First-principles data

crystal  system  method  remark  mean energy of the Pb s level in the conduction band (above the valence band edge) [eV]  bottom of the Pb s level in the conduction band (above the valence band edge) [eV]  top of the Pb s level in the conduction band (above the valence band edge) [eV]  filling of the Pb s level in the conduction band [%]  share on Pb of the Pb s level in the conduction band [%]
3C-SiC (F-43m) with Pb on 6.25% of the Si sites (3.0×10²¹ cm⁻³)  periodic array of neutral dopants, at the undoped r2SCAN lattice, no spin-orbit coupling  LAK on r²SCAN geometries  not checked against measurements  4.78  4.25  5.23  0.0  33